Compound & Space group & Theory & Static refractive index n(0) & Clamped-ion dielectric permittivity ε(∞) & Refractive index at 589 nm & Δn (long-wavelength limit) & Birefringence (λ = 589 nm) & Optical absorption edge at 1 μm⁻¹ (direct transitions only) [eV] \\
\hline
Li$_{2}$Mn$_{3}$CrO$_{8}$ & C2/m & r2SCAN+U shifted to the HSE06 gap & 2.21 & 4.89 & 2.32 & 0.094 & 0.101 & 2.61 \\
Fe$_{7}$(PO$_{4}$)$_{6}$ & P-1 & r2SCAN+U shifted to the HSE06 gap & 1.89 & 3.58 & 1.90 & 0.075 & 0.062 & 1.56 \\